With r2SCAN+D3(BJ), we obtain for neutral Ga_In (site 5 of 6) in ScIn6GaN8 [Pm] (32-atom supercell) a theoretical widest DOS gap near the Fermi level E_F of 0.656 eV and a theoretical energy separation between the highest filled and lowest empty states of 0.656 eV. Calculations on the (110) Ru2IrSi3 surface [P4/mmm] (thickness t = 6.3 Å) with HSE06 yield a work function φ of 5.0 eV. With HSE06, we obtain for the (101) Pd4Te surface [P-421c] (thickness t = 7.9 Å) a theoretical energy band gap of 0.0 eV. Calculations on Sc3MgO [Pm-3m] with r2SCAN yield a lattice parameter along the a axis of 4.479 Å, a crystal density of 3.237 g/cm3, an avg. NN distance r_NN of 2.425 Å and an average bond length from Mg to its 12 closest atoms of 3.167 Å. With r2SCAN, we obtain for Cd substituting for Tl in Na2TlInS4 [P2/m] (1 in 4) a lattice parameter along the a axis of 6.704 Å, a b lattice parameter of 3.841 Å, a length of lattice vector c of 7.034 Å, a ⟨d⟩ from the doped site to its 6 NNs of 2.705 Å and a relative variation of the volume per atom of -0.572 %. Calculations on MgI2 [R-3m] with MS1 yield a theoretical energy band gap of 4.2 eV. Calculations on NaLa2TlSe3S [Pm] with r2SCAN yield a formation energy per atom of -1.9 eV atom⁻¹. Calculations on a sheet of LuSbI6 [C2] (2L) with r2SCAN+D4 yield an E_vac − E_VBM of 6.4 eV. Calculations on neutral Mg_Al (12-fold site) in SrMg7Al5 [Cm] (26-atom supercell) with optPBE-vdW yield an electronic DOS in a window of about ±0.4 eV centered on the Fermi energy of 0.391 states/eV per atom. With TM, we obtain for a sheet of Hf3Se4Te2 [C2/m] (2L) a CBM depth below vacuum of 4.9 eV. Calculations on the (100) Y2NBi surface [P4/nmm] (thickness t = 11.3 Å) with r2SCAN+rVV10 yield a work function φ of 3.3 eV. With r2SCAN, we obtain for the (100) BaCaZnBi2 surface [Cmc21] (thickness t = 9.5 Å) a CBM depth below vacuum of 2.9 eV. Calculations on Cd_Au in Sc3NiAu2 [P4/mmm] (sublattice concentration 1/8) with BEEF-vdW yield an electronic DOS in a window of about ±0.4 eV centered on the Fermi energy of 0.855 states/eV per atom. With SevenNet-l3i5 (machine-learned potential), we obtain for neutral V_Rh in Sr3RhN3 [P63/m] (28 atoms per supercell, pure elements as reference) a ΔE_f of 2.7 eV. With LDA, we obtain for neutral Mg_Cl (next to 2 Mg and 1 Mn) in a sheet of Mg2MnCl6 (27-atom supercell) a net μ_spin per cell of 14 μB and a maximum site-projected spin moment of 4.243 μB. Calculations on CrIr5 [Cmmm] with HSE12 yield a theoretical energy band gap of 0.0 eV. Calculations on Pb3Sn3S2Se4 [P-3m1] with PET-OMAD-S (machine-learned potential) yield an atomic volume of 26 A^3/atom. Calculations on neutral V_Si in LaRh6Si3Sb [P-6m2] (33-atom supercell) with r2SCAN yield an electronic DOS in a window of about ±0.4 eV centered on the Fermi energy of 0.414 states/eV per atom. Calculations on neutral Ta_i in K3Ta2PbO9 [P-3m1] (30 atoms per supercell, pure elements as reference) with HSE06 (remark: doubtful: it includes the strain energy of another functional's geometry) yield a ΔE_f of -6.2 eV. With HSE06, we obtain for the (100) Fe3Al surface [I4/mmm] (thickness t = 4.0 Å) (remark: doubtful: the run may have ended in a false, metastable or unconverged electronic or spin state) a work function φ of 4.5 eV. With r2SCAN, we obtain for MgPdGa [P-62m] an atomic volume of 16 A^3/atom. With r2SCAN+SOC, we obtain for neutral V_Sn in La2Ga2Sn [P4/mbm] (30-atom supercell) an electronic DOS in a window of about ±0.4 eV centered on the Fermi energy of 0.640 states/eV per atom. Calculations on neutral Cu_Te in Cu3VSe2Te2 [Cmm2] (32-atom supercell) with PBEsol yield a theoretical widest DOS gap near the Fermi level E_F of 0.369 eV and a theoretical energy separation between the highest filled and lowest empty states of 0.000 eV. With r2SCAN, we obtain for AuIn3 [Pmmn] a lattice parameter along the a axis of 3.485 Å, a b lattice parameter of 5.907 Å, a length of lattice vector c of 9.178 Å, a crystal density of 9.515 g/cm3, an avg. NN distance r_NN of 2.864 Å and a shortest nearest-neighbor distance of 2.826 Å.